rev-vdW-DF2 gives a two-dimensional crystal of Mo1 Se1 Te1 (space group P6₃mc, No. 186) (thickness of 3 layers) an average nearest-neighbor distance ⟨dNN⟩ of 2.610 Å, a thickness between the outermost atoms of 17.03 Å and a mean layer spacing of 6.770 Å.